First-principles data

Mg2 Pb2 Se3 Te1 [R3m] by DFT (PBE) => mean electron mass 0.52 m_e
K1 Nb2 O6 Rb1 [P4/mmm], +0.8% strain applied along the [001] axis by TPSS => mean electron mass 0.39 m_e
In1 N2 Sc1 [R3̄m] by vdW-DF-cx => mean electron mass 0.39 m_e
Br2 Cs1 F1 Pb1 [P4/mmm], -2.25% [110] uniaxial strain, lateral dimensions fixed by DFT (PBE) => mean electron mass 0.25 m_e
Al1 In3 P4 [P4̄3m], +1% strain applied along the [110] axis by DFT (PBEsol) => mean electron mass 0.10 m_e
In1 O3 Sc1 [R3c] by DFT (PBEsol) => mean electron mass 0.39 m_e
monoclinic HfO₂ [P2₁/c], -1% strain applied along the [010] axis by DFT (PBE) => mean electron mass 1.69 m_e
O4 Sn3 Zn1 [P4mm], at 1.5 GPa by r²SCAN+rVV10 => mean electron mass 0.49 m_e
berlinite AlPO₄ [P3₁21], -2% equibiaxial strain in (0001) by DFT (PBE) => mean electron mass 0.51 m_e
HfPtS4 [P3m1], on the lattice of HfSnS4 by LDA (VWN) => mean electron mass 0.61 m_e
W4S3Se5 [P3m1], +2% biaxial strain in the (0001) plane, other dimensions held by PBE+D3(BJ) => mean electron mass 0.47 m_e
Mg1 Pb1 S2 [Pmmn] by PBE+D3(BJ) => mean electron mass 0.28 m_e
I2 S1 Sb2 Se1 [P2₁/m] by DFT (r2SCAN) => mean electron mass 0.37 m_e
In2Al5P7 [I-4m2] by PBE+D3 => mean electron mass 0.37 m_e
Na2TaNbO6 [P4/mmm] by DFT (LDA) (remark: doubtful) => mean electron mass 0.39 m_e
Ag1 H2 Li1 O2 [Pma2], at 6 GPa by DFT (PBEsol) (remark: doubtful) => mean electron mass 0.65 m_e
CuAu-ordered Ga₂AsP, -1.5% equibiaxial strain in (001) by DFT (PBEsol) => mean electron mass 0.32 m_e
Sn2HfS6 [P-3m1], -2% biaxial strain in the (0001) plane by PBE+D3(BJ) => mean electron mass 0.49 m_e
O4 Si1 Ti1 [Cmmm] by DFT (r2SCAN) => mean electron mass 0.92 m_e
rock-salt RbBr [Fm3̄m], at 3 GPa by PW91+SOC => mean electron mass 0.35 m_e
O1 S3 Zn4 [Cm], -2.4% equibiaxial strain in (010) by DFT (PBEsol) => mean electron mass 0.17 m_e
SiS2-type BeCl₂ by r²SCAN+rVV10 => mean electron mass 0.60 m_e
anti-CdCl2-type Cs2O [R-3m] by PBE+D3(BJ) => mean electron mass 0.37 m_e
Cu1 O3 Ta1 [R3̄c] by DFT (PBEsol) => mean electron mass 0.57 m_e
In5P2As3 [Imm2] by r²SCAN+D3(BJ) => mean electron mass 0.03 m_e
MgIn2SiO6 [P-6m2], on the lattice of MgIn2GeO6 by DFT (PBE) (remark: doubtful: the gap is so narrow that the bands may be inverted) => mean electron mass 0.17 m_e
MgO [Fm-3m], -2.4% biaxial strain in the (001) plane, other dimensions held by DFT (r2SCAN) => mean electron mass 0.36 m_e
Ga1 N6 Sc5 [C2/m] by DFT (PBE) => mean electron mass 0.27 m_e
berlinite-type GaPO₄, -1% strain applied along the [112̄0] axis by DFT (PBE) => mean electron mass 0.52 m_e
C2 Si1 Sn1 [P6₃mc] by DFT (LDA) => mean electron mass 0.36 m_e
Cd1 Se5 Zn4 [R3m], -1% equibiaxial strain in (0001) by WC => mean electron mass 0.09 m_e
MgCdSnGeO6 [R3], +3% biaxial strain in the (0001) plane by optB88-vdW => mean electron mass 0.22 m_e